DFT results

Calculations on the C-F pair (interstitial C and F on Cu's site) in Cu (space group Fm-3m) (separated by 3.57 Å, 1 host atom adjacent to both, 6 Cu around C, 108-site supercell) with r²SCAN yield a displacement of F from the ideal lattice site of 0.54 Å.
With HSE, we obtain for N on O's site with added H near the interface of amorphous SiO2 on amorphous InGaZnO4 (model 2) (1.8 Å into the amorphous SiO2 from interface 1) (remark: one site in one model; the passivant doesn't stay bonded at the defect) a total spin magnetic moment (q = +1) of 1 Bohr magnetons and a highest Hirshfeld atomic spin density, on N, q = +1 of 0.76 Bohr magnetons.
With ωB97M-V without VV10//ωB97X-D3(BJ), we obtain for gaseous CHI (name: iodomethylene) (remark: a ground state's spin is unsure) a permanent electric dipole moment of 1.61 D.
With rev-vdW-DF2, we obtain for Cl2 adsorbed on Ir(111), with a quarter layer of O in fcc hollows (2×2) (coverage 0.98 per nm², intact) (remark: not checked against measurements; at best metastable, as a reacted form is lower in r2SCAN+rVV10) an electronic adsorption energy ΔE_ads, exothermic negative of -0.99 eV.